DFT results

TiGeO4 in Cmmm, (010) surface, 6.4 Å thick layer | GGA-PBE | ionization potential: 8.02 eV
Ru2FePb in Fm-3m | LDA (VWN) (remark: doubtful) | density of states within about 0.2 eV of the Fermi energy: 0.763 states/eV per atom | electron spin polarization in an energy window around E_F: 30.96 %
InAl2BSb4 in R3m, Be substituting for B, 1 in 4 | r²SCAN | density of states within about 0.4 eV of the Fermi energy: 0.097 states/eV per atom
Bi2O2Te in I4/mmm, (101) surface, 11.4 Å thick layer | r²SCAN | ionization potential: 4.13 eV
Ta4NbN5 in Amm2, O substituting for N (site 4 of 5), 20% O | GGA-PBEsol | density of states within about 0.4 eV of the Fermi energy: 0.265 states/eV per atom
NiCoSi4 in R-3m | GGA-PBE | density of states within about 0.4 eV of the Fermi energy: 0.206 states/eV per atom
ZrPtSi2 in Pmc21, (010) surface, 13.9 Å film | GGA-PBEsol | E_vac − E_F: 3.07 eV
InS in P63/mmc, ultrathin sheet, number of layers: 3 | PBE+D3(BJ) | cleavage energy E_cl: 0.30 J/m^2
rock-salt ScN in Fm-3m | MS2 | G_VRH: 175.8 GPa | Hill-averaged Young's modulus: 415.8 GPa | stiffness matrix element C11: 443.4 GPa | stiffness matrix element C12: 106.1 GPa | stiffness matrix element C44: 180.7 GPa | isotropic Poisson ratio (VRH): 0.183
orthorhombic Mo2NiB2, (010) surface, 6.7 Å thick layer | SevenNet-l3i5 (machine-learned potential) | surface energy γ: 2.99 J/m^2
galena (PbS) in Fm-3m | DFT-LDA (remark: doubtful: the gap is so narrow that the bands may be crossed or inverted) | calculated bandgap energy: 0.06 eV [experiment: band gap = 0.41 eV (cubic, 298 K)]
ScNbB2 in Pmn21, neutral vacancy on the Nb sublattice, supercell size: 32 atoms | r²SCAN | density of states within about 0.4 eV of the Fermi energy: 0.518 states/eV per atom
WMoAl10 in P312, Hg substituting for Al (site 4 of 5), substitution level 1/30 | GGA-PBEsol | lattice constant a: 4.905 Å | c: 8.836 Å | mean dopant-site bond length (CN = 12): 2.823 Å | change in cell volume per atom: 1.169 %
Hf2ZrNb2S10 in Cm, ultrathin sheet, number of layers: 1 | MACE-MPA-0 (machine-learned potential) (remark: doubtful: it includes the strain energy of another functional's geometry) | heat of formation: -1.31 eV atom⁻¹
Ni2InBi in Pmn21 | PET-OMat-S (machine-learned potential) (remark: without LO-TO splitting) | highest Γ-point phonon frequency: 208 1/cm
AlGa2Sb3 in Imm2 | GGA-PBE | ρ_calc: 4.894 g/cm³ | average nearest-neighbor distance: 2.691 Å | mean separation ⟨d⟩ between aluminum and its 4 closest neighbors: 2.696 Å
BaSrZn2O2S2 in Amm2 | DFT-LDA | E_mix (ref. SrZnOS and BaZnOS, both Cmcm): 6.619 meV per atom
Ta3NbGe2Se2 in C2 | PET-MAD-S 1.6 (machine-learned potential) | bulk modulus B_0: 168 GPa
BSb, ultrathin sheet | GGA-PBE | ionization potential: 4.49 eV
CaMg2N2 in P-3m1 | r²SCAN | V/N: 13.1 Å³/atom
LiFeP in P4/nmm, (100) surface, 5.5 Å thick layer | GGA-PBEsol (remark: doubtful) | density of states within about 0.2 eV of the Fermi energy: 0.967 states/eV per atom
Al4B4N4AsP3 in P-6m2 | PET-OMAD-S (machine-learned potential) (remark: doubtful: it includes the strain energy of another functional's geometry) | E_mix (ref. AlBNAs and AlBNP, both P-6m2): -3.815 meV per atom
3R-CaSi2 in R-3m, (10-11) surface, 16.1 Å thick layer | GGA-PBE | E_vac − E_F: 3.84 eV
SrZrGaSb in Amm2, (010) surface, 4.2 Å thick layer | GGA-PBE | surface energy γ: 1.06 J/m^2